1. Y8Sn3AsTe4 [R-3m, No. 166]: r2SCAN+rVV10 mean Bader charge (Y) 1.71 e, mean Bader charge (Sn) -1.98 e, mean Bader charge (As) -1.93 e, mean Bader charge (Te) -1.44 e
2. ordered Sn0.5Ge0.5Se [Pmn21, No. 31]: r2SCAN+rVV10 electrons per atom (filled shells, Sn 5s) 1.8, band centre from the valence band top (filled shells, Sn 5s) -5.87 eV, electrons per atom (filled shells, Sn 5p) 1.9, electrons per atom (filled shells, Ge 4s) 1.8, band centre from the valence band top (filled shells, Ge 4s) -7.30 eV, electrons per atom (filled shells, Ge 4p) 2.0
3. barium triselenide (BaSe3) [P-421m, No. 113]: r2SCAN+rVV10 shifted to the HSE06 gap refractive index at 589 nm (across c) 3.10, refractive index at 589 nm (along c) 2.95
4. Ba3PbCl8 [I4/mmm]: r2SCAN+rVV10 mean Bader charge (Ba) 1.62 e, mean Bader charge (Pb) 1.40 e, mean Bader charge (Cl) -0.78 e
5. RuCu5Zn6 [Immm, No. 71]: r2SCAN resistivity times mean free path along worst axis 20.1 ×10⁻¹⁶ Ω m²
6. Rb2LiPbBr5 [Cmc21]: r2SCAN shifted to the HSE06 gap+SOC refractive index at 589 nm (along a) 1.97, refractive index at 589 nm (along b) 1.98, refractive index at 589 nm (along c) 1.91
7. MnAlTeO6 [C2/c, No. 15]: r2SCAN+U mean Bader basin volume (Mn) 8.4 Å³, mean Bader basin volume (Al) 3.1 Å³, mean Bader basin volume (Te) 8.3 Å³, mean Bader basin volume (O) 12.2 Å³
8. Ba2La3Si7 [P-62m, No. 189]: r2SCAN bulk modulus 59 GPa
9. fcc scandium: r2SCAN formation energy 0.07 eV per atom
10. Sr8PtIn2 [C2/m, No. 12]: r2SCAN states at the Fermi level 0.71 per eV per atom
11. CaTi(PO4)2 [P-3m1, No. 164]: r2SCAN quadrupole coupling size (Ti) 5.33 MHz, highest NQR line (Ti) 1.14 MHz, field gradient Vzz (P) -4.05 ×10²¹ V/m², field gradient's asymmetry (P) 0.00
12. Gd3Lu13O24 [C2, No. 5]: r2SCAN mean electron effective mass 0.51 electron masses
13. Y5Rh15B4 [P4/mmm, No. 123]: r2SCAN net magnetic moment 0.04 μB per atom
14. ScZrVNi3 [R3m, No. 160]: r2SCAN magnetisation 0.20 T, spin polarisation at Fermi level -15 %
15. BaTaAsO6 [P312, No. 149]: r2SCAN distance to the next valence band 0.19 eV
16. HfPdZn [Cmcm, No. 63]: r2SCAN bulk modulus 152 GPa